compound & space group & case & functional & result \\
\hline
tetragonal diplatinum silicide & - & at p = 2 GPa & r2SCAN & in-plane ρ$_0$ × λ (⊥ c) 17.34 10⁻¹⁶ Ω m²; ρ$_0$ × λ (∥ c) 6.265 10⁻¹⁶ Ω m² \\
γ-titanium aluminide & - & (001)-plane biaxial strain: -3% & PBEsol & in-plane ρ$_0$ × λ (⊥ c) 7.543 10⁻¹⁶ Ω m²; ρ$_0$ × λ (∥ c) 9.010 10⁻¹⁶ Ω m²; ⟨σ$_∥$⟩ (tension positive) -5.682 GPa \\
dicalcium nitride & R$\bar{3}$m, #166 & (0001)-plane biaxial strain: -1.5% & revPBE & in-plane ρ$_0$ × λ (⊥ c) 22.21 10⁻¹⁶ Ω m²; ρ$_0$ × λ (∥ c) 294.9 10⁻¹⁶ Ω m²; E$_{strained}$ − E$_{unstrained}$ 4.548 meV per atom; ⟨σ$_∥$⟩ (tension positive) -2.077 GPa \\
discandium carbide & P$\bar{3}$m1, #164 & - & PBEsol & in-plane ρ$_0$ × λ (⊥ c) 11.76 10⁻¹⁶ Ω m²; ρ$_0$ × λ (∥ c) 36.88 10⁻¹⁶ Ω m² \\
TiTaVC3 & I4mm & - & PBEsol & in-plane ρ$_0$ × λ (⊥ c) 8.846 10⁻¹⁶ Ω m²; ρ$_0$ × λ (∥ c) 8.020 10⁻¹⁶ Ω m²; isotropic Poisson ratio (VRH) 0.214; longitudinal wave velocity of the polycrystalline aggregate 8.254 km/s; speed of sound (shear waves, polycrystal) 4.980 km/s; Θ$_D$ (elastic) 762.4 K \\
Ga$_2$Au & Fm$\bar{3}$m, #225 & uniaxial strain ε = -1.5% along [001] & r2SCAN & in-plane ρ$_0$ × λ (⊥ c) 10.42 10⁻¹⁶ Ω m²; ρ$_0$ × λ (∥ c) 11.23 10⁻¹⁶ Ω m²; E$_{strained}$ − E$_{unstrained}$ 0.573 meV per atom; applied uniaxial stress (σ > 0 for tension) -0.725 GPa \\
Pd & Fm-3m & +0.75% biaxial strain in the (001) plane & PBEsol & in-plane ρ$_0$ × λ (⊥ c) 4.011 10⁻¹⁶ Ω m²; ρ$_0$ × λ (∥ c) 4.005 10⁻¹⁶ Ω m²; E$_{strained}$ − E$_{unstrained}$ 0.672 meV per atom; ⟨σ$_∥$⟩ (tension positive) 0.945 GPa \\
TiTa2Al & P4/mmm & on the lattice of TiW2Al & r2SCAN & in-plane ρ$_0$ × λ (⊥ c) 9.051 10⁻¹⁶ Ω m²; ρ$_0$ × λ (∥ c) 7.389 10⁻¹⁶ Ω m² \\
AlB2-type niobium diboride & P6/mmm, #191 & - & PBEsol & in-plane ρ$_0$ × λ (⊥ c) 6.185 10⁻¹⁶ Ω m²; ρ$_0$ × λ (∥ c) 5.823 10⁻¹⁶ Ω m² \\
HfTi2C3 & P-3m1 & - & PBEsol & in-plane ρ$_0$ × λ (⊥ c) 25.66 10⁻¹⁶ Ω m²; ρ$_0$ × λ (∥ c) 21.70 10⁻¹⁶ Ω m²; isotropic Poisson ratio (VRH) 0.211; longitudinal wave velocity of the polycrystalline aggregate 7.912 km/s; speed of sound (shear waves, polycrystal) 4.787 km/s; Θ$_D$ (elastic) 715.2 K \\
SnAgAuIn & P3m1, #156 & lattice parameters set to InAuPdSn values & PBEsol & in-plane ρ$_0$ × λ (⊥ c) 10.22 10⁻¹⁶ Ω m²; ρ$_0$ × λ (∥ c) 14.41 10⁻¹⁶ Ω m² \\
breithauptite (nickel antimonide) & P6$_3$/mmc, #194 & at p = 20 GPa & PBEsol & in-plane ρ$_0$ × λ (⊥ c) 9.310 10⁻¹⁶ Ω m²; ρ$_0$ × λ (∥ c) 10.35 10⁻¹⁶ Ω m² \\
CuCaO$_2$ & P4/mmm, #123 & at p = 10 GPa & PBEsol & in-plane ρ$_0$ × λ (⊥ c) 11.62 10⁻¹⁶ Ω m²; ρ$_0$ × λ (∥ c) 570.4 10⁻¹⁶ Ω m² \\
TaMo$_2$C$_2$N & P$\bar{3}$m1, #164 & - & PBEsol & in-plane ρ$_0$ × λ (⊥ c) 6.229 10⁻¹⁶ Ω m²; ρ$_0$ × λ (∥ c) 15.43 10⁻¹⁶ Ω m²; isotropic Poisson ratio (VRH) 0.310; longitudinal wave velocity of the polycrystalline aggregate 7.035 km/s; speed of sound (shear waves, polycrystal) 3.695 km/s; Θ$_D$ (elastic) 564.1 K \\
titanium trialuminide & I4/mmm, #139 & lattice parameters set to VAl$_3$ values & PBEsol & in-plane ρ$_0$ × λ (⊥ c) 13.38 10⁻¹⁶ Ω m²; ρ$_0$ × λ (∥ c) 14.17 10⁻¹⁶ Ω m² \\
Cu & Fm-3m & -0.75% biaxial strain in the (001) plane & LDA & in-plane ρ$_0$ × λ (⊥ c) 6.295 10⁻¹⁶ Ω m²; ρ$_0$ × λ (∥ c) 6.243 10⁻¹⁶ Ω m²; E$_{strained}$ − E$_{unstrained}$ 0.642 meV per atom; ⟨σ$_∥$⟩ (tension positive) -1.712 GPa \\
hcp scandium & P6$_3$/mmc, #194 & - & PBEsol & in-plane ρ$_0$ × λ (⊥ c) 13.60 10⁻¹⁶ Ω m²; ρ$_0$ × λ (∥ c) 5.096 10⁻¹⁶ Ω m² \\
PdCu2Sn & P-6m2 & - & PBEsol & in-plane ρ$_0$ × λ (⊥ c) 8.055 10⁻¹⁶ Ω m²; ρ$_0$ × λ (∥ c) 8.357 10⁻¹⁶ Ω m² \\
CuAu I & - & - & r2SCAN & in-plane ρ$_0$ × λ (⊥ c) 7.758 10⁻¹⁶ Ω m²; ρ$_0$ × λ (∥ c) 8.965 10⁻¹⁶ Ω m² \\
α-MoB2 & P6/mmm & - & optB86b-vdW & in-plane ρ$_0$ × λ (⊥ c) 5.505 10⁻¹⁶ Ω m²; ρ$_0$ × λ (∥ c) 4.638 10⁻¹⁶ Ω m² \\
nitinol & P4/nmm, #129 & - & PBEsol & in-plane ρ$_0$ × λ (⊥ c) 7.894 10⁻¹⁶ Ω m²; ρ$_0$ × λ (∥ c) 13.77 10⁻¹⁶ Ω m² \\
WVSi$_4$ & P4/mmm, #123 & - & PBEsol & in-plane ρ$_0$ × λ (⊥ c) 15.71 10⁻¹⁶ Ω m²; ρ$_0$ × λ (∥ c) 30.94 10⁻¹⁶ Ω m²; isotropic Poisson ratio (VRH) 0.171; longitudinal wave velocity of the polycrystalline aggregate 7.725 km/s; speed of sound (shear waves, polycrystal) 4.867 km/s; Θ$_D$ (elastic) 679.4 K \\
Os & P63/mmc & at 4.5 GPa & PBEsol & in-plane ρ$_0$ × λ (⊥ c) 6.329 10⁻¹⁶ Ω m²; ρ$_0$ × λ (∥ c) 4.285 10⁻¹⁶ Ω m² \\
AlCuTi$_2$ & I4/mmm, #139 & - & r2SCAN & in-plane ρ$_0$ × λ (⊥ c) 6.419 10⁻¹⁶ Ω m²; ρ$_0$ × λ (∥ c) 10.14 10⁻¹⁶ Ω m² \\